HSE06+D3(BJ) gives C10H6As4O4 (#69) (+2.4% (001) biaxial strain) a V/N of 15.0 Å^3/atom.